DFT results

- Al1 In1 N4 Sc2 [No. 25], -2.4% biaxial strain parallel to (001): PBEsol orientationally averaged effective hole mass (harmonic average) 0.594 m0, strain energy Es 19.16 meV/atom, average in-plane stress (σxx + σyy)/2 (tensile > 0) -11.84 GPa
- Mo1 S2 Se2 W1 [No. 187]: PBE orientationally averaged effective hole mass (harmonic average) 0.738 m0
- silicon(IV) oxide (SiO2) [No. 33], under uniaxial strain of +1.5% in the [001] direction: PBE (remark: doubtful) orientationally averaged effective hole mass (harmonic average) 3.140 m0
- BST 50/50 (BaSrTi2O6) [No. 99]: optB88-vdW orientationally averaged effective hole mass (harmonic average) 1.202 m0
- SnO2, sheet, +2% uniaxial strain in its plane, at right angles to a shortest lattice vector, other dimensions held: PBE (remark: doubtful) orientationally averaged effective hole mass (harmonic average) 3.594 m0
- delafossite AgTaN2: PBEsol orientationally averaged effective hole mass (harmonic average) 0.323 m0
- Li2TaNbO6 [R3], +1.6% uniaxial strain along [0001]: PBE orientationally averaged effective hole mass (harmonic average) 1.814 m0, strain energy Es 1.575 meV/atom, longitudinal stress in uniaxial tension (+) or compression (−) 3.172 GPa
- La2 S2 Te1 [No. 139], 6 GPa: PBEsol orientationally averaged effective hole mass (harmonic average) 0.303 m0